First-principles data

Formula & Space group & System & Method & Result \\
\hline
orthorhombic SnPb3C2Ge2 & #25 & +1.6% biaxial strain in the (001) plane & DFT-LDA & density of states within about 0.2 eV of the Fermi level 0.269 states/eV per atom \\
tetragonal Mg4Zn3In intermetallic & #123 & - & DFT-LDA & density of states within about 0.2 eV of the Fermi level 0.337 states/eV per atom \\
cubic InRhPdZn intermetallic & #216 & on the lattice of CdRhPdZn & WC & density of states within about 0.2 eV of the Fermi level 0.483 states/eV per atom; mean Fermi velocity 5.409 10⁵ m/s \\
ScIr3 & Pm-3m & on the lattice of TiIr3 & DFT-LDA & density of states within about 0.2 eV of the Fermi level 0.940 states/eV per atom; mean Fermi velocity 4.365 10⁵ m/s \\
tetragonal tantalum nickel boride (TaNi2B2) & #139 & - & HSE12+SOC & density of states within about 0.2 eV of the Fermi level 0.334 states/eV per atom \\
RuNiCu2Al4 & Pmmm & - & WC & density of states within about 0.2 eV of the Fermi level 0.348 states/eV per atom \\
rhombohedral Ba2CuZn intermetallic & #160 & at 3 GPa & DFT (PBEsol) & density of states within about 0.2 eV of the Fermi level 0.846 states/eV per atom; mean Fermi velocity 3.837 10⁵ m/s \\
cubic Li2AgIn intermetallic & #216 & - & DFT (PBEsol) & density of states within about 0.2 eV of the Fermi level 0.319 states/eV per atom; mean Fermi velocity 10.38 10⁵ m/s; Drude plasma energy (mean over directions) 7.433 eV; resistivity times mean free path, ρλ (mean over directions) 9.618 10⁻¹⁶ Ω m² \\
rhombohedral hafnium niobium nitride (Hf2NbN2) & #166 & - & WC & density of states within about 0.2 eV of the Fermi level 0.411 states/eV per atom \\
cubic VPt2Al intermetallic & #225 & - & HSE06 hybrid DFT & density of states within about 0.2 eV of the Fermi level 0.421 states/eV per atom; spin polarisation near the Fermi level 15.52 %; largest spin moment on one atom 2.097 μB \\
Sc2Cd & Cmcm & - & DFT-LDA & density of states within about 0.2 eV of the Fermi level 1.275 states/eV per atom \\
In2SnPb & I-4m2 & +1% uniaxial strain along [010] & r2SCAN meta-GGA & density of states within about 0.2 eV of the Fermi level 0.519 states/eV per atom; energy relative to the unstrained cell 0.204 meV/atom; uniaxial stress, positive in tension 0.227 GPa \\